When YAg2Cd (space group No. 225) is calculated with PET-OMAD-S (machine-learned potential), the volume per atom is 20.2 Å³ per atom. We ran PET-OMAD-S (machine-learned potential) on ScAlN2 (space group No. 123) and found that its volume per atom is 9.9 Å³ per atom.